With r2SCAN meta-GGA, we obtain for an O vacancy near the HfO2/SiO2/Si0.75Ge0.25(001) interface (Si0.75Ge0.25 strained to Si) (0.3 Å into the Si0.75Ge0.25 from interface 1, the upper (001) face of Si0.75Ge0.25 against SiO2, total charge 0, reaction: Si-Si + H2S → Si-SH + H-Si) (remark: one path at one site in one model; an end point may not be fully relaxed; not checked against measurements) a relative energy of the initial state (zero: separated neutral site and H2S gas molecule) of -0.97 eV.